| Compound | Space group | Case | Functional | Result |
|---|---|---|---|---|
| Hg<sub>2</sub>ZnS<sub>3</sub> (mercury zinc sulfide) | C2, #5 | - | PBE | mean distance from the S site to its first shell of neighbours 2.385 Å |
| GeLaYO<sub>4</sub> | I4mm, #107 | - | SevenNet-0 (machine-learned potential) | lowest optical phonon at the zone centre (negative if imaginary) 40.01 cm⁻¹ |
| GeSiN<sub>2</sub>O | Cc, #9 | ε<sub>biax</sub> = +1.5% in the (001) plane | PBEsol | volume 13.2 Å³/atom |
| GaAl<sub>2</sub>As<sub>3</sub> (gallium aluminum arsenide) | I-4m2, #119 | +2% strain along the [001] axis, no transverse cell relaxation | GFN1-xTB (tight binding) | lowest optical phonon at the zone centre (negative if imaginary) 60.54 cm⁻¹ |